Formula; System; Functional; Remark; Result
vacuum-separated HfO2 (111) slab containing 2 cation planes and constructed from the non-centrosymmetric orthorhombic structure (space group Pca2_1); polar axis c, 1×2 cell, with 1 × (O²⁻ added on the positive face and O²⁻ taken off on the negative face) per 90 Å² cell, faces named by its polarization as cut; r2SCAN+rVV10; "not checked against measurements; the film left that phase as it relaxed, and what it became depends on the search"; "surface excess energy per unit area relative to the parent crystal, averaged over both sides 1.616 J m⁻²; energy with respect to the bulk monoclinic (P21/c) phase 1177.2 meV per cation; ΔE per added surface charge pair vs. the bare slab (ΔE < 0 is favorable) 0.138 eV; E_vac(P+ face) − E_vac(P− face) -0.48 eV"
freestanding Hf0.5Zr0.5O2 membrane with (001) faces and 6 cation layers, derived from the monoclinic P21/c polymorph; Hf and Zr in alternate planes, in-plane lattice relaxed, with areas as cut, bare; LDA on r2SCAN+rVV10 geometries; "not checked against measurements; the film left that phase as it relaxed, and what it became depends on the search"; "surface excess energy per unit area relative to the parent crystal, averaged over both sides 1.369 J m⁻²; energy with respect to the bulk monoclinic (P21/c) phase 379.1 meV per cation; size of the vacuum-level shift from one face to the other 0.00 eV"
a free-standing (111) film of 5 cation layers cut from polar orthorhombic (Pca21) ZrO2; polar axis c, with 6 H2O taken up on each face per 46 Å² cell; r2SCAN on r2SCAN+rVV10 geometries; "not checked against measurements; includes the effect of the field from its faces' net charge"; "slab energy in excess of the bulk crystal and free H2O at 0 K, divided by the total area of both surfaces -0.655 J m⁻²; E − E_ref (ref.: bulk monoclinic P21/c with isolated H2O at 0 K) -137.3 meV per cation"